Q: What does r²SCAN+rVV10 shifted to the HSE06 gap give for Cs₂SeBr₂Cl₄ (I4/mmm, no. 139)?
A: The zero-frequency electronic refractive index is 2.15, the high-frequency relative permittivity is 4.62, the optical constant n at 589 nm is 2.33, the Δn(λ → ∞) is 0.181, the double refraction for 589 nm light is 0.297 and the V-number is 7.3.

Q: What does r²SCAN+rVV10 shifted to the HSE06 gap give for Rb6Ta4S25 (C2/c)?
A: The zero-frequency electronic refractive index is 2.26, the high-frequency relative permittivity is 5.10, the optical constant n at 589 nm is 2.40, the Δn(λ → ∞) is 0.122, the double refraction for 589 nm light is 0.157 and the optical absorption edge at 1 μm⁻¹ (direct transitions only) is 2.73 eV.